Within ωB97X-D3(BJ), gaseous AlMeCl2 (name: dichloro(methyl)aluminium) is found to have a zero-point energy of 1.062 eV and a maximum harmonic vibrational wavenumber of 3157 cm^-1.